Formula & System & Functional & Remark & Result \\
\hline
Cu on Mo's site in free-standing monolayer 2H-MoTe2 & - & rev-vdW-DF2 & such values missed their lab check & ε(2+/+) − E$_v$ -0.43 eV; E$_c$ − ε(2+/+) 1.54 eV; CTL (+2/+1) w.r.t. vacuum -5.51 eV; ε(+/0) − E$_v$ 0.07 eV; E$_c$ − ε(+/0) 1.04 eV; CTL (+1/0) w.r.t. vacuum -5.01 eV \\
amorphous indium gallium zinc oxide with an atomic ratio of In:Ga:Zn = 2:1:1 & O atom (bonded to 2 In and 1 Ga at 1.83 to 2.16 Å), quenched structure 7, no defects & r²SCAN & such values missed their lab check; a learned potential made the glass & ¹⁷O C_Q 5.35 MHz; η (EFG) 0.13 \\
Rh(111) with 1.0×10¹⁴ F/cm² on its terrace & etch step *RhF2 + *F → RhF3(g) (the Rh is an adatom, and takes F from the terrace), cell area 0.99 nm² & r2SCAN+rVV10 & r2SCAN+rVV10's magnetism here may be an artefact & Rh-F separation at the saddle point (bond formed in the reaction) 2.40 angstrom; Rh–F separation at the saddle point (shortest of 3 bonds broken in the reaction) 2.59 angstrom; Rh–F separation at the saddle point (longest of 3 bonds broken in the reaction) 4.38 angstrom; minimum possible magnitude of the TS imaginary frequency 193 1/cm \\
ionizing collision of an electron with a free MoOClBr molecule producing MoOCl + Br⁺ + 2e & - & ωB97M-V//ωB97X-D3(BJ) & not checked against measurements & thermochemical threshold E$_{th}$(0 K) 15.42 eV \\